Within PBEsol on r2SCAN geometries, one impact of a neutral 50 eV Ar atom on fluorinated monoclinic HfO2(-111), with 18.3 F per nm², after adding 6.1 HF per nm² (perpendicular impact, aimed 1.12 Å laterally from a H atom 2.2 Å beneath the top and 0.58 Å from an O atom 2.9 Å beneath the top, 0 K slab, at the instant of greatest force on the projectile) (remark: not checked against measurements; one trajectory, not a mean) is found to have a system potential energy measured from that of the unperturbed target and the free projectile of 15.41 eV. One impact of a neutral 35 eV Ar atom on clean β-Si3N4 (0001) surface after reconstruction (normal incidence, aimed at a point 0.1 Å from the middle of the widest gap between the top atoms, trajectory passing 0.24 Å from N 1.7 Å below the top and 1.54 Å from Si 1.9 Å below the top, slab at 0 K, at peak force on the projectile) was studied in RPBE on r2SCAN geometries (remark: not checked against measurements; one trajectory, not a mean), where its system potential energy measured from that of the unperturbed target and the free projectile equals 12.97 eV. One impact of a neutral 8 eV He atom on bare (100) face of W (normal incidence, impact line 1.29 Å from one top W atom and 1.64 Å from another top W atom, slab at 0 K, at peak force on the projectile) was studied in PBEsol on r2SCAN geometries (remark: not checked against measurements; one trajectory, not a mean), where its system potential energy measured from that of the unperturbed target and the free projectile equals 3.60 eV. Within PBEsol on r2SCAN geometries, one impact of a neutral 15 eV Ar atom on initially bare Si(100), with buckled dimers (p(2×2)), after adding 13.5 F per nm² (incident along the normal, aimed at a point 0.1 Å from the middle of the widest gap between the top atoms, on a line that passes 1.44 Å from F 0.5 Å below the top and 0.89 Å from Si 3.5 Å below the top, slab at 0 K, at the moment of the greatest force on the projectile) (remark: not checked against measurements; one trajectory, not a mean) is found to have a system potential energy measured from that of the unperturbed target and the free projectile of 8.88 eV. Within PBEsol on r2SCAN geometries, one impact of a neutral 35 eV Ar atom on GaN(0001), with three Cl for every four top Ga atoms (incident along the normal, on a line that passes 1.42 Å from Cl 1.8 Å above the top and 0.16 Å from Ga 0.1 Å below the top, slab at 0 K, at the moment of the greatest force on the projectile) (remark: not checked against measurements; one trajectory, not a mean) is found to have a system potential energy measured from that of the unperturbed target and the free projectile of 13.48 eV. Within PBEsol on r2SCAN geometries, one impact of a neutral 25 eV Ar atom on clean TiN(100) (normal incidence, aimed 0.1 Å from the highest atom (N), path passing 0.10 Å from N at the top and 0.10 Å from Ti 2.2 Å below the top, slab at 0 K, at peak force on the projectile) (remark: not checked against measurements; one trajectory, not a mean) is found to have a system potential energy measured from that of the unperturbed target and the free projectile of 9.25 eV. One impact of a neutral 25 eV Kr atom on bare (110) face of Mo (impact along the surface normal, target point offset 0.1 Å from the highest Mo, initial lateral distances 0.10 Å to top Mo and 1.47 Å to subsurface Mo (2.1 Å deep), substrate temperature 0 K, at the time of maximum force on the incident particle) was studied in r2SCAN+rVV10 on r2SCAN geometries (remark: not checked against measurements; one trajectory, not a mean), where its system potential energy measured from that of the unperturbed target and the free projectile equals 14.60 eV. Within r2SCAN+rVV10 on r2SCAN geometries, one impact of a neutral 50 eV Ar atom on amorphous SiO2 with 2.1 OSiMe3 and 2.1 OH per nm² (incident along the normal, on a line that passes 1.65 Å from H 1.5 Å above the top and 0.92 Å from O 1.2 Å below the top, slab at 0 K, at the moment of the greatest force on the projectile) (remark: not checked against measurements; one trajectory, not a mean; a learned potential made the glass) is found to have a system potential energy measured from that of the unperturbed target and the free projectile of 11.52 eV.